Simulation summary

Crystal & Space group & System & Functional & Result \\
\hline
L10 PdZn & P4/mmm & (101) surface & DFT-r2SCAN & workfunction 4.73 eV \\
KAg3S2 & #12 & - & DFT-r2SCAN & net magnetization 0.00 μ_B/atom \\
TlCaP3O9 & #188 & - & DFT-r2SCAN & hole self-trapping energy 0.83 eV; energy of the self-trapped hole level above the valence band maximum 2.18 eV \\
Ba2OBr2 & #72 & - & DFT-r2SCAN & average volume per atom 31.8 A^3/atom \\
SrYO2Cl & #63 & - & r2SCAN+rVV10 & net magnetization 0.00 μ_B/atom \\
BaCu2MnO6 & #148 & - & r2SCAN+U & ΔEf -1.60 eV atom⁻¹ \\
BaRu2P2 & #139 & - & DFT-r2SCAN & net magnetization 0.00 μ_B/atom \\
(211) Ba2PdPt surface & #225 & - & DFT-PBE & workfunction 2.47 eV \\